Compound & Space group & Case & Theory & Remark & Result \\
\hline
NiBi2O6 & P4_2/mnm & - & HSE06 & - & maximum magnetic moment on an individual atom 1.72 μ_B; saturation magnetization 0.00 T; FM stabilisation energy against the most favourable competing order -8 meV per magnetic atom \\
Ti2GaSiN5 & P2_1/c & - & r²SCAN & - & volumetric mass density 4.27 g/cm³; ΔE vs. competing phases 109 meV atom⁻¹; cohesive energy E_c 5.79 eV atom⁻¹; total density of states (TDOS) at E_F 0.18 per eV per atom \\
SnZr2O6 & Pbcn & - & PET-MAD, harmonic, on a structure that the potential relaxed and DFT didn't & - & frequency of the softest zone-centre optic mode with a machine-learning interatomic potential (negative when imaginary) 75 cm^-1; highest zone-centre mode wavenumber from an ML force field neglecting LO/TO splitting 803 cm^-1; lowest cell-doubling zone-boundary phonon frequency (MLIP, imaginary modes shown as negative) 44 cm^-1; imaginary soft-mode frequency from an ML potential (most negative value, 0 if none) 0 cm^-1; maximum phonon frequency (machine-learning potential) 803 cm^-1; MLIP-predicted mean phonon wavenumber 363 cm^-1 \\
Li2V2P6O18·14H2O & P1 & - & r²SCAN+U & - & modulus of rigidity (G) 17 GPa; Young modulus 42 GPa \\
Mn3CaO4 & Pmn2_1 & - & r²SCAN & - & FM stabilisation energy against the most favourable competing order -159 meV per magnetic atom \\
Ba3CS & C2/m & - & r²SCAN & the magnetic order is undecided & magnetic moment 0.16 μ_B/atom \\
Cs2TeI4Cl2 & C2/m & - & r²SCAN & - & modulus of rigidity (G) 5 GPa; Young modulus 12 GPa \\
NbCuLi2S4 & I-4 & - & r²SCAN & - & V/N 20.6 Å³ per atom \\
WTa2C2 & I4/mmm & - & PBEsol & - & volumetric mass density 15.54 g/cm³; ΔE vs. competing phases 121 meV atom⁻¹; total density of states (TDOS) at E_F 0.30 per eV per atom \\
AlMoO7P & R3 & - & r²SCAN+rVV10 & - & V/N 14.5 Å³ per atom \\
Cu2MgZrS4 & I-4 & (100) surface & r²SCAN & - & specific surface energy 0.69 J/m2 \\
FeMnGe & Pnma & - & r²SCAN & - & V/N 13.3 Å³ per atom \\
K2Ni2P3O12 & P2_12_12_1 & - & r²SCAN & - & modulus of rigidity (G) 63 GPa; Young modulus 155 GPa \\
Y3Sc7Rh6B14 & P6/mmm & no spin & r²SCAN & - & volumetric mass density 5.96 g/cm³; cohesive energy E_c 6.16 eV atom⁻¹; total density of states (TDOS) at E_F 0.312 per eV per atom \\
FeLiSe2 & P3m1 & - & r²SCANh & - & V/N 23.3 Å³ per atom \\
Zr2CdO2 & I4/mmm & - & r²SCAN & - & modulus of rigidity (G) 74 GPa; Young modulus 184 GPa \\
TiPtF7 & P2/c & - & r²SCAN+rVV10 & - & V/N 13.3 Å³ per atom \\
Bi8Rh3Fe & Cm & - & r²SCAN+rVV10 & - & ΔH_f -0.10 eV atom⁻¹ \\
ReTaBaNaO6 & F-43m & - & r²SCAN & - & magnetic moment 0.00 μ_B/atom \\
PaGdO4 & R-3m & U: 5, valence: 3 & r²SCAN+U, with Gd³⁺ and U = 5 eV & with that U on Gd alone & energy position of the topmost occupied 4f state from r²SCAN+U -4.6 eV; position of the lowest unoccupied 4f level (r2SCAN+U) 7.3 eV \\
Cr2O3H3Cl3 & Fdd2 & - & r²SCAN+U & - & stabilization energy of the best altermagnetic state over the best non-altermagnetic state -0.4 meV per magnetic atom \\
Co8Mn3Si5 & Pm-3m & - & r²SCAN & - & volumetric mass density 7.46 g/cm³; ΔE vs. competing phases 5 meV atom⁻¹; cohesive energy E_c 4.91 eV atom⁻¹; total density of states (TDOS) at E_F 0.19 per eV per atom \\
NaSbO3 & I4_1 & - & r²SCAN & - & B_0 47 GPa \\
InTbSiO5 & C2/c & - & r²SCAN+rVV10 & - & ΔH_f -3.04 eV atom⁻¹ \\